{"formula": "amorphous InGaZnO4 (cooled at 3 K/ps)", "case": "In atom (bonded to 5 O; to 6 O without the defect; 2.52 Å from the defect) at an O vacancy (charge +2; the missing O was bonded to 2 In and 2 Ga; nearest metals Ga at 2.0 Å, Ga at 2.3 Å, In at 2.5 Å, In at 2.5 Å and Ga at 3.0 Å)", "xc": "DFT-r2SCAN", "remark": "not checked against measurements; a learned potential made the glass; without the cell's charged background, about 0.2 eV higher per unit of positive charge; with the core hole its sign may differ", "initial-state In 1s binding-energy shift (relative to its element's mean in the defect-free film) [eV]": 0.31, "initial-state In 1s binding-energy shift (relative to the same atom without the defect) [eV]": 0.27}